Simulation summary

Compound, Case, Functional, Remark, Result
amorphous SiO2 surface with an OH density of 4.1 nm⁻², "reaction O-H* + Hf(MeCp)2Me2 → O-Hf(MeCp)2Me* + CH4 (Hf(MeCp)2Me2 = dimethylbis(methylcyclopentadienyl)hafnium) at a full inhibitor layer of (dimethylamino)trimethylsilane (bound by SiMe3(NMe2) + H* → SiC3H9* + C2H7N; 2.8 per nm²), A = 1.45 nm², P = 10 Pa", transition-state theory on HSE06-D3(BJ)//r2SCAN+rVV10, "not checked against measurements; a spectator ligand has slipped on or left its metal; from a constrained structure, not a true saddle; one patch of a glass that a learned potential made; the slab has a lower form; with estimated vibrations", "log10 of the net rate per site in s⁻¹, ignoring competing reactions (150 °C) -23.7; log10 of the net rate per site in s⁻¹, ignoring competing reactions (250 °C) -19.6; log10 of the net rate per site in s⁻¹, ignoring competing reactions (350 °C) -16.8"
clean W(110), "reaction Hf(OtBu)4 → C16H35HfO4* + H* (by C-H scission; Hf(OtBu)4 = tetrakis(tert-butoxo)hafnium) at a full inhibitor layer of bis(dimethylamino)dimethylsilane (bound by SiMe2(NMe2)2 → SiC4H12N* + C2H6N*; 1.3 per nm²), A = 1.48 nm², P = 10 Pa", transition-state theory on r2SCAN+rVV10, "not checked against measurements; assumes that the H is carried off; the inhibitors move aside, over an unknown barrier; with estimated vibrations", "log10 of the net rate per site in s⁻¹, ignoring competing reactions (150 °C) -12.5; log10 of the net rate per site in s⁻¹, ignoring competing reactions (250 °C) -11.5; log10 of the net rate per site in s⁻¹, ignoring competing reactions (350 °C) -10.8"
"Si(100)-(2×1):NH2,H (one pair per dimer, NH2 confined to one side of the dimer row)", "reaction aniline → NHPh* + H* (by N-H scission, opening one of the surface's Si-Si bonds), A = 1.18 nm², P = 10 Pa", transition-state theory on ωB97M-V//r2SCAN+rVV10, "r2SCAN+rVV10 missed its lab check on sticking probabilities; the product can fall back, so it assumes a further step that takes 1 s; the saddle covers only part of the step", "log10 of the net rate per site in s⁻¹, ignoring competing reactions (150 °C) -8.6; log10 of the net rate per site in s⁻¹, ignoring competing reactions (250 °C) -7.3; log10 of the net rate per site in s⁻¹, ignoring competing reactions (350 °C) -6.7; log10 of the net rate per site in s⁻¹, ignoring competing reactions (450 °C) -7.4"
clean Cu(111), "reaction HfCp(NMe2)3 → C11H22HfN3* + H* (by C-H scission; HfCp(NMe2)3 = (cyclopentadienyl)tris(dimethylamido)hafnium) at a full inhibitor layer of 2,2,6,6-tetramethyl-3,5-heptanedione (enol) (bound by Hthd → C11H19O2* + ½ H2; 1.3 per nm²), A = 1.48 nm², P = 10 Pa", transition-state theory on optB88-vdW//r2SCAN+rVV10, "not checked against measurements; a product has no bond to the surface, and might desorb; assumes that the H is carried off; the inhibitors move aside, over an unknown barrier; with estimated vibrations", "log10 of the net rate per site in s⁻¹, ignoring competing reactions (150 °C) -0.2; log10 of the net rate per site in s⁻¹, ignoring competing reactions (250 °C) -0.7; log10 of the net rate per site in s⁻¹, ignoring competing reactions (350 °C) -0.9"
amorphous HfO2 surface with an OH density of 6.7 nm⁻², "reaction O-H* + Ru(EtCp)(NC4H4) → O-Ru(NC4H4)* + EtCpH (Ru(EtCp)(NC4H4) = (ethylcyclopentadienyl)(pyrrolyl)ruthenium), A = 1.19 nm², P = 10 Pa", transition-state theory on HSE06-D3(BJ)//r2SCAN+rVV10, r2SCAN+rVV10 missed its lab check on sticking probabilities; one patch of a glass that a learned potential made; with estimated vibrations, "log10 of the net rate per site in s⁻¹, ignoring competing reactions (150 °C) -19.5; log10 of the net rate per site in s⁻¹, ignoring competing reactions (250 °C) -13.4; log10 of the net rate per site in s⁻¹, ignoring competing reactions (350 °C) -9.3; log10 of the net rate per site in s⁻¹, ignoring competing reactions (450 °C) -7.0"
"amorphous Ta2O5 with 4.7 OH per nm², carrying the product of O-H* + Ru(dmbd)(CO)3 → O-Ru(CO)3(dmbd·H)*", "reaction Ru(CO)3(dmbd·H)* + H2 → RuH(CO)3* + dmbd·H2, 1.27 nm² cell, gas at 10 Pa", transition-state theory on ωB97M-V//r2SCAN+rVV10, not checked against measurements; a higher saddle may lie on the way; one patch of a glass that a learned potential made; the precursor's own reaction is doubtful; the slab has a lower form, "log10 of the net rate per site in s⁻¹, ignoring competing reactions (150 °C) -5.0; log10 of the net rate per site in s⁻¹, ignoring competing reactions (250 °C) -3.5; log10 of the net rate per site in s⁻¹, ignoring competing reactions (350 °C) -2.4; log10 of the net rate per site in s⁻¹, ignoring competing reactions (450 °C) -1.7"
clean (100)-oriented TiN surface, "reaction Ru(dmbd)(CO)3 → Ru(CO)3* + dmbd* (Ru(dmbd)(CO)3 = tricarbonyl(2,3-dimethylbutadiene)ruthenium) at a full inhibitor layer of butylphosphonic acid (bound by BuPO3H2 → PC4H10O3* + ½ H2; 5.6 per nm²), less one molecule per cell,, A = 1.78 nm², P = 10 Pa", transition-state theory on optB88-vdW//r2SCAN+rVV10, "not checked against measurements; a surface atom is drawn up, over an unknown barrier; from a constrained structure, not a true saddle; its electronic state is in doubt; the final products' energy is unknown; the top may be a constrained point on the way into the layer; with estimated vibrations", "log10 of the net rate per site in s⁻¹, ignoring competing reactions (150 °C) -90.7; log10 of the net rate per site in s⁻¹, ignoring competing reactions (250 °C) -73.9; log10 of the net rate per site in s⁻¹, ignoring competing reactions (350 °C) -62.4"
amorphous Al2O3 surface with an OH density of 7.2 nm⁻², "reaction O-H* + Mo(MeCp)(CO)2(NO) → O-Mo(CO)2(NO)* + MeCpH (Mo(MeCp)(CO)2(NO) = dicarbonyl(methylcyclopentadienyl)(nitrosyl)molybdenum), A = 1.11 nm², P = 10 Pa", transition-state theory on optB88-vdW//r2SCAN+rVV10, r2SCAN+rVV10 missed its lab check on sticking probabilities; a higher saddle may lie on the way; crowded by its periodic images; one patch of a glass that a learned potential made; the slab has a lower form; with estimated vibrations, "log10 of the net rate per site in s⁻¹, ignoring competing reactions (150 °C) -3.6; log10 of the net rate per site in s⁻¹, ignoring competing reactions (250 °C) -2.5; log10 of the net rate per site in s⁻¹, ignoring competing reactions (350 °C) -2.1; log10 of the net rate per site in s⁻¹, ignoring competing reactions (450 °C) -2.0"
bare Mo(110), "reaction Ru(EtCp)2 → C14H17Ru* + H* (by C-H scission; Ru(EtCp)2 = bis(ethylcyclopentadienyl)ruthenium) at a full inhibitor layer of bis(dimethylamino)dimethylsilane (bound by SiMe2(NMe2)2 → SiC6H17N2* + ½ H2; 2.0 per nm²), less one molecule per cell,, 1.54 nm² cell, gas at 10 Pa", transition-state theory on optB88-vdW//r2SCAN+rVV10, "not checked against measurements; an unconfirmed saddle; assumes that the H is carried off; the inhibitors move aside, over an unknown barrier; with estimated vibrations", "log10 of the net rate per site in s⁻¹, ignoring competing reactions (150 °C) 4.2; log10 of the net rate per site in s⁻¹, ignoring competing reactions (250 °C) 4.1; log10 of the net rate per site in s⁻¹, ignoring competing reactions (350 °C) 4.1"
amorphous Si3N4 with 4.3 NH2 and 4.3 NH per nm², "reaction [C2H3O2]* + WCl5 → Cl* + [C2H3O2]WCl4 at a full inhibitor layer of acetic acid (bound by AcOH + NH2* → C2H3O2* + NH3; 4.3 per nm²), 1.16 nm² cell, gas at 10 Pa", transition-state theory on r2SCAN+rVV10, not checked against measurements; its edge-sharing tetrahedra may be unusually reactive; one patch of a glass that a learned potential made; the slab has a lower form; with estimated vibrations, "log10 of the net rate per site in s⁻¹, ignoring competing reactions (250 °C) -4.4; log10 of the net rate per site in s⁻¹, ignoring competing reactions (400 °C) -3.5; log10 of the net rate per site in s⁻¹, ignoring competing reactions (550 °C) -3.0"
clean Ru(0001), "reaction RuCpEt(CO)2 → C9H9O2Ru* + H* (by C-H scission; RuCpEt(CO)2 = dicarbonyl(cyclopentadienyl)(ethyl)ruthenium) at a full inhibitor layer of butanethiol (bound by BuSH → C4H9S* + ½ H2; 5.7 per nm²), less one molecule per cell,, A = 1.57 nm², P = 10 Pa", transition-state theory on rev-vdW-DF2//r2SCAN+rVV10, not checked against measurements; an unconfirmed saddle; assumes that the H is carried off; with estimated vibrations, "log10 of the net rate per site in s⁻¹, ignoring competing reactions (150 °C) -14.3; log10 of the net rate per site in s⁻¹, ignoring competing reactions (250 °C) -12.1; log10 of the net rate per site in s⁻¹, ignoring competing reactions (350 °C) -10.6"
adsorbate-free (010) face of NiSi (Miller indices referred to the Pnma cell with b shortest), "reaction HfCl4 → HfCl3* + Cl* at a full inhibitor layer of butanethiol (bound by BuSH → C4H9S* + H*; 4.4 per nm²), less one molecule per cell,, A = 1.13 nm², P = 10 Pa", transition-state theory on r2SCAN+rVV10, "not checked against measurements; a higher saddle may lie on the way; other bonds change too; the product can fall back, so it assumes a further step that takes 1 s; the reference layer relaxed to a lower form; the slab has a lower form; with estimated vibrations", "log10 of the net rate per site in s⁻¹, ignoring competing reactions (150 °C) -6.2; log10 of the net rate per site in s⁻¹, ignoring competing reactions (250 °C) -5.9; log10 of the net rate per site in s⁻¹, ignoring competing reactions (350 °C) -7.0"
"disordered RuO2 layer on Ru(0001), with 3.8 OH per nm² (a model of ruthenium's native oxide)", "reaction O-[C3H9Si]* + Ru(EtCp)2 → O-Ru(EtCp)* + [C3H9Si]EtCp (Ru(EtCp)2 = bis(ethylcyclopentadienyl)ruthenium) at a full inhibitor layer of (dimethylamino)trimethylsilane (bound by SiMe3(NMe2) + H* → SiC3H9* + C2H7N; 2.5 per nm²), A = 1.57 nm², P = 10 Pa", transition-state theory on optB88-vdW//r2SCAN+rVV10, "not checked against measurements; from a constrained structure, not a true saddle; its electronic state is in doubt; one patch of a glass that a learned potential made; the final products' energy is unknown; with estimated vibrations", "log10 of the net rate per site in s⁻¹, ignoring competing reactions (150 °C) -43.1; log10 of the net rate per site in s⁻¹, ignoring competing reactions (250 °C) -35.2; log10 of the net rate per site in s⁻¹, ignoring competing reactions (350 °C) -29.8"
wurtzite CoO(0001) with 5.7 bridging OH per nm² (a model of cobalt's native oxide), "reaction O-H* + MoO2Cl2 → O-MoO2Cl* + HCl, 1.40 nm² cell, gas at 10 Pa", transition-state theory on HSE06-D3(BJ)//r2SCAN+rVV10, r2SCAN+rVV10 missed its lab check on sticking probabilities; a lower path may exist; a structure isn't fully relaxed; includes a rearrangement of the surface; other bonds change too; the adsorbed product is no minimum, "log10 of the net rate per site in s⁻¹, ignoring competing reactions (150 °C) -5.8; log10 of the net rate per site in s⁻¹, ignoring competing reactions (250 °C) -2.4; log10 of the net rate per site in s⁻¹, ignoring competing reactions (350 °C) -0.1; log10 of the net rate per site in s⁻¹, ignoring competing reactions (450 °C) 1.6"
amorphous TiO2 with 4.1 OH per nm², "reaction [C2H5O]* + Ru(tmm)(CO)3 → [C2H5O]Ru(tmm)(CO)2* + CO (Ru(tmm)(CO)3 = tricarbonyl(trimethylenemethane)ruthenium) at a full inhibitor layer of ethanol (bound by EtOH + OH* → C2H5O* + H2O; 4.1 per nm²), less one molecule per cell,, 1.46 nm² cell, gas at 10 Pa", transition-state theory on rev-vdW-DF2//r2SCAN+rVV10, not checked against measurements; an unconfirmed saddle; one patch of a glass that a learned potential made; with estimated vibrations, "log10 of the net rate per site in s⁻¹, ignoring competing reactions (150 °C) -15.2; log10 of the net rate per site in s⁻¹, ignoring competing reactions (250 °C) -12.5; log10 of the net rate per site in s⁻¹, ignoring competing reactions (350 °C) -10.7"